{"formula": "Cu6AlSn", "sg": "Pmm2", "case": "neutral V(Cu) (site 1 of 4), vs. pure elements, 32 atoms/cell", "xc": "PET-OMAD-S (machine-learned potential)", "ΔEf [eV]": 0.7}
{"formula": "Mn6AlGaC2", "sg": "Fm-3m", "xc": "AM05", "remark": "doubtful: it includes the strain energy of another functional's geometry", "formation energy [eV per atom]": -0.2}
{"formula": "GaSb", "case": "(110)-oriented slab, about 11 Å thick, with phosphorus in place of the outermost antimony", "xc": "DFT-PBEsol", "IP [eV]": 4.8}
{"formula": "Al4HfZrC5", "sg": "R3m", "xc": "DFT-PBEsol", "average DOS within approximately ±0.4 eV of the Fermi level [states/eV per atom]": 0.158, "E_mix (ref. Al4Zr2C5 and Al4Hf2C5, both R-3m) [meV per atom]": 0.262}
{"formula": "HfZrCN", "sg": "P3m1", "case": "(11-20) surface, 4.8 Å thin film", "xc": "DFT-PBE", "E_vac − EF [eV]": 3.4}
{"formula": "LaNi2Ge2", "sg": "I4/mmm", "case": "(100) surface, 8.3 Å film", "xc": "DFT-r2SCAN", "E_vac − EF [eV]": 3.9}
{"formula": "Fe3Co", "sg": "Cmmm", "case": "(010) surface, 7.9 Å film", "xc": "DFT-PBEsol", "E_vac − EF [eV]": 5.0}
{"formula": "CoNi2Si3Ge3", "sg": "Imm2", "xc": "MACE-MPA-0 (machine-learned potential)", "isotropic aggregate VS [km s⁻¹]": 2.669, "Debye temperature from elastic constants [K]": 367.0}